First-principles data

DFT-PBEsol gives Sn₂PbSi (P3m1) a density of states within about 0.2 eV of the Fermi level of 0.213 states/eV per atom.
DFT (r2SCAN) predicts that InGa₂P₃ (Cmc2₁) has an energy of formation of -0.45 eV per atom.